| Compound | Case | Method | Si-O Wiberg bond order (bond to the leaving group) | IAO charge on the central Si atom [e] | IAO charge q(O) of the leaving atom [e] |
|---|---|---|---|---|---|
| first intermediate in the aqueous cleavage of the Si-O bond of SiF-O at a corner of the cage Si4O6, whose other corners bear H (a cluster model of SiO2) by acid hydrolysis with H3O⁺ | 3 further explicit waters, etchant at 1 mol/L, associative path; at this point: adduct | ωB97M-V/SMD//B3LYP-D4 | 0.66 | 1.94 | -1.02 |